Computed values

crystal	symmetry	system	method	remark	result
RuNi3Al4	Im-3m	-	HSE06	-	theoretical band gap 0.00 eV
rutile TiO2	-	-	HSE06	doubtful: it includes the strain energy of another functional's geometry	energy relative to the anatase structure 29.43 meV/atom
VIrCo	P6_3/mmc	biaxially strained by +1.5% in the (0001) plane	HSE06	without LO-TO splitting	highest zone-center phonon 269 cm⁻¹
H2Hg2O3	P-3m1	-	r2SCAN+D3(BJ)	-	density 9.084 g/cm³; mean distance to the nearest neighbour 1.574 Å; lattice constant a 3.548 Å; lattice constant c 7.565 Å; mean distance from the Hg site to its 6 nearest neighbours 2.399 Å
Hf3Zn	Pm-3m	-	r2SCAN	-	density 12.63 g/cm³; mean distance to the nearest neighbour 3.034 Å; lattice constant a 4.290 Å; mean distance from the Hf site to its 12 nearest neighbours 3.034 Å
CaMg2NBi	P4/mmm	cell parameters taken from CaMg2NSb	HSE06	-	theoretical band gap 0.18 eV
HfTiLi	P4/nmm	-	PBEsol	-	elastic constant C33 28.83 GPa; elastic constant C44 27.34 GPa; Poisson's ratio (Hill average) 0.260; longitudinal speed of sound in a polycrystal 3.139 km/s; transverse speed of sound in a polycrystal 1.787 km/s; elastic Debye temperature 222.0 K
SrCa2LaNi	P4/mmm	-	PBEsol	-	resistivity times mean free path, ρλ (in the basal plane) 31.68 10⁻¹⁶ Ω m²; resistivity times mean free path, ρλ (along c) 20.60 10⁻¹⁶ Ω m²; Poisson's ratio (Hill average) 0.251; longitudinal speed of sound in a polycrystal 3.861 km/s; transverse speed of sound in a polycrystal 2.226 km/s; elastic Debye temperature 225.7 K
Sc3SeS2	Cmcm	-	WC	doubtful: it includes the strain energy of another functional's geometry	energy of mixing from ScS and ScSe in the P63/mmc structure 10.45 meV/atom
HgZn2Te3	Imm2	-	HSE06	-	theoretical smallest direct gap 1.283 eV
RhO2F6	P-1	at 4 GPa	r2SCAN+D3(BJ)	-	lowest optical phonon at the zone centre (negative if imaginary) 85.91 cm⁻¹
VWSe2Te2	P3m1	-	r2SCAN	-	density of states within about 0.2 eV of the Fermi level 0.111 states/eV per atom; spin polarisation near the Fermi level 15.14 %; largest spin moment on one atom 1.129 μB
Ga4As2BiP	I-4	biaxially strained by -0.8% in the (110) plane	PET-OMat-S (machine-learned potential)	-	lowest optical phonon at the zone centre (negative if imaginary) 61.40 cm⁻¹
TiRhCuAl	F-43m	-	BEEF-vdW	-	elastic constant C44 84.62 GPa; Poisson's ratio (Hill average) 0.353; longitudinal speed of sound in a polycrystal 5.641 km/s; transverse speed of sound in a polycrystal 2.689 km/s; elastic Debye temperature 371.4 K
V2AuCu	P4mm	-	PBEsol	-	phonon-limited resistivity at 300 K 67.4 μΩ cm
TlO3Cl	R3m	-	AFQMC	-	cohesive energy 2.644 eV/atom
V2Co3	I4/mmm	-	SevenNet-l3i5 (machine-learned potential)	without LO-TO splitting	highest zone-center phonon 301 cm⁻¹
Cd4Zn2SeS3Te2	C2	-	r2SCAN	-	theoretical band gap 1.04 eV
Cd2SeTe	P3m1	-	r2SCAN+D3(BJ)	-	lowest optical phonon at the zone centre (negative if imaginary) 28.73 cm⁻¹
KIF2	P63/mmc	-	PBEsol+D3(BJ)	-	electron effective mass 0.84 electron masses
Cu2HgSnS2Se2	Fmm2	-	HISS	-	electron effective mass 0.12 electron masses
BaGa	Imma	-	N12	-	density of states within about 0.2 eV of the Fermi level 0.745 states/eV per atom; mean Fermi velocity 4.222 10⁵ m/s
B2Al4P5As	P3m1	+0.75% biaxial strain in the (0001) plane	HSE06	-	lowest optical phonon at the zone centre (negative if imaginary) 62.71 cm⁻¹
YCo4Ga	F-43m	-1% uniaxial strain parallel to [001]	PET-OMat-S (machine-learned potential)	-	volume 13.8 Å³ per atom
WVS2Se2	P3m1	-	PBEsol+SOC	-	theoretical band gap 0.00 eV
TiPdSi	P63mc	-	r2SCAN-L	-	formation energy -0.64 eV per atom
TaNbCo6	Fm-3m	biaxially strained by +1% in the (110) plane	r2SCAN	-	density 11.00 g/cm³; mean distance to the nearest neighbour 2.531 Å; shortest distance from Nb to its first shell of neighbours 2.531 Å; longest distance from Nb to its first shell of neighbours 2.572 Å; strain normal to the (110) plane -0.594 %
L12 PdCu3	-	-	MEAM (force field)	without LO-TO splitting	highest zone-center phonon 212 cm⁻¹
LaYSe4	C2/m	-	HSE06	-	elastic Debye temperature 216.3 K
Be2SSe	P-4m2	under an applied pressure of 3 GPa	r2SCAN	-	lattice constant a 3.513 Å; lattice constant c 4.964 Å; density 3.498 g/cm³; mean distance to the nearest neighbour 2.132 Å; shortest distance from Be to its first shell of neighbours 2.112 Å; longest distance from Be to its first shell of neighbours 2.191 Å
NaSrAs	F-43m	-	PBEsol	-	formation energy -0.84 eV per atom
Na4GaI5	I4/m	-	LDA	doubtful: it includes the strain energy of another functional's geometry	formation energy -1.33 eV per atom